compound; symmetry; theory; calculated band gap [eV]
orthorhombic zirconium titanium nickel silicide ZrTiNi4Si4; Cmmm, #65; r2SCAN; 0.0
CdI2-type SiS2; P-3m1; CAM-B3LYP; 5.1